r²SCAN+U predicts that MnCrO3 [P-1] has a maximum on-site magnetic moment of 3.31 μB and a magnetization of 0.00 T.

r2SCAN predicts that milotaite (PdSbSe) has a ρ of 7.82 g/cm^3, an energy above the lowest-energy combination of other phases of -71 meV/atom, a cohesive energy of 3.50 eV/atom and a density of states at the Fermi level of 0.42 per eV per atom. Experiment gives it a density of 8.09 g/cm³ (milotaite, calculated from X-ray cell).

r²SCAN+rVV10 predicts that CsNiI3 [P6_3/mmc] has a calculated electronic band gap of 1.15 eV.

r2SCAN gives Na3LiFe4O8 [P4332] a ρ of 4.40 g/cm^3, an energy above the lowest-energy combination of other phases of 77 meV/atom and a cohesive energy of 4.63 eV/atom.

r²SCAN+U predicts that La2FeMoO8 [I-4] has a maximum on-site magnetic moment of 3.29 μB, a magnetization of 0.28 T and a lowest energy among non-FM spin configurations, referenced to FM of 2 meV per magnetic atom.

r2SCAN gives Th2Al [I4/mcm] a ΔE_f of -0.26 eV/atom.

PBE predicts that LuMoB4 [P-62m] has a net magnetization of 0.00 μB per atom.

r2SCAN predicts that LiCr2O4 [P21/c] has a net magnetization of 0.71 μB per atom.

PBE gives CaTiN2 [R-3m] a net magnetization of 0.00 μB per atom.

r2SCAN gives K2NiF4-type Ca2GeO4 a ρ of 4.42 g/cm^3, an energy above the lowest-energy combination of other phases of 99 meV/atom and a cohesive energy of 5.48 eV/atom. In experiments on it, the density is 4.42 g/cm³ (K2NiF4 type, 298 K, X-ray density, X-ray powder diffraction).

HSE06 predicts that Li3NbO4 [Pmn21] has a calculated minimum vertical gap between the valence and conduction bands of 7.11 eV.

r²SCAN linear response, Monte Carlo gives beta-NaFeO2 (transition: Néel) a Néel point calculated by the linear-response method of 978 K. Measurements on NaFeO2 (Pna21) find a Néel temperature of 723 K (β, orthorhombic).

r2SCAN gives HfTa2Os2B2 [Cmmm] a ΔE_f of -0.70 eV/atom.

PBEsol+DMFT at 600 K with a fixed double counting, paramagnetic predicts that ThFe3Ni2 [P6/mmm] (double counting: fixed, kelvin: 600) has a paramagnetic DMFT band gap of 0.0 eV, a ratio of the DMFT effective mass to the band mass of 3.6, a Sommerfeld coefficient γ per formula unit from DMFT of 77.0 mJ/(mol K²), a maximum single-axis long-lived local moment of the paramagnetic phase from DMFT of 1.8 μB and a largest instantaneous local magnetic moment along one axis from DMFT of 2.37 μB.

r2SCAN predicts that SrBeGe2S6 [I4/mcm] has a ρ of 2.87 g/cm^3, an energy above the lowest-energy combination of other phases of 309 meV/atom and a cohesive energy of 3.80 eV/atom.

r²SCAN+rVV10 predicts that TlHg2SbTe4 [P-3m1] has a bulk modulus B_0 of 38 GPa.

r²SCAN+U gives Na4Fe3F12 [P1] a ΔE_f of -2.79 eV/atom.

r²SCAN, at 0 K, by one route predicts that Ag2GeS3 [Cmc2_1] has a spontaneous electric polarisation (P_s) of 50.1 μC/cm².

the RPA on formation and cohesion (on PBEsol's orbitals) predicts that Nb2P5 [C2/m] has a formation energy from exact exchange plus RPA correlation (EXX+RPA) of -0.65 eV/atom.

G₀W₀@r²SCAN predicts that ErZnAsO [P4/nmm] (remark: 4f levels left out) has a lowest direct QP gap from one-shot GW starting from r2SCAN of 2.08 eV and a smallest vertical gap minus band gap by single-shot GW on r2SCAN orbitals of 0.02 eV.

DD-r²SCANH with spin-orbit coupling predicts that YCuSe2 [P3m1] has a calculated electronic band gap of 1.99 eV.

r2SCAN predicts that Pt8In2B [P4/mmm] has a ρ of 17.74 g/cm^3, an energy above the lowest-energy combination of other phases of 52 meV/atom, a cohesive energy of 5.47 eV/atom and a density of states at the Fermi level of 0.68 per eV per atom.

r²SCAN+rVV10 gives RbPt2S3 [R-3m] a bulk modulus B_0 of 40 GPa.

r²SCAN+U gives RbCrF5 [P4/m] a ρ of 3.35 g/cm^3 and an energy above the lowest-energy combination of other phases of 17 meV/atom.